Computed values

Hf$_2$LiP$_6$Ta$_3$ [No. 193]
functional: r²SCAN, harmonic
minimum optical phonon frequency at q = 0 (r2SCAN, imaginary given as negative): 49 cm^-1
highest Γ-point phonon frequency without LO-TO splitting (r2SCAN): 405 cm^-1
lowest cell-doubling phonon frequency (r2SCAN, negative if imaginary): 39 cm^-1
wavenumber of the largest imaginary mode at the r²SCAN level (written as negative, 0 if absent): 0 cm^-1
maximum phonon wavenumber at the r2SCAN level: 406 cm^-1
mean vibrational frequency from the r²SCAN functional: 237 cm^-1